First-principles data

ErAgPb in P-62m was studied in r²SCAN + SOC (remark: The undoped crystal's own electrons and holes change the coefficient by 10 μV/K or more up to 10²⁰ per cm³ at 300 K, up to 10²¹ at 600 K and up to 10²¹ at 900 K, and the second set's often at heavier doping and lower temperature too. Those values, of which some even have their sign reversed, hang on the overlap, and on giving electrons and holes the same relaxation time. r2SCAN can close a real gap. In the DFT code and without spin-orbit coupling, HSE06 gives these bands no gap), where its Seebeck coefficient S of the undoped material at 300 K equals -14 μV/K, its Seebeck coefficient S of the undoped material at 600 K equals -12 μV/K and its Seebeck coefficient S of the undoped material at 900 K equals -4 μV/K.
Within r²SCAN + SOC, conduction-band electrons in BaGeS$_2$ in #14 is found to have a thermoelectric power at 300 K and a carrier density of 1e+18 cm⁻³ of -542 μV/K, a thermoelectric power at 300 K and a carrier density of 1e+19 cm⁻³ of -346 μV/K, a thermoelectric power at 300 K and a carrier density of 1e+20 cm⁻³ of -168 μV/K and a thermoelectric power at 300 K and a carrier density of 1e+21 cm⁻³ of -67 μV/K.
MgMnTi$_2$O$_6$ in #146 was studied in r²SCAN+U (remark: without LO-TO splitting), where its top zone-centre optical mode equals 699 cm-1.
SrCaZnSbAs in #36 (T/K = 600) was studied in r²SCAN+rVV10, where its median mean free path of heat-carrying phonons equals 13 nm, its median group velocity of heat-carrying phonons equals 2.2 km s⁻¹ and its median heat-carrier lifetime equals 5.1 ps.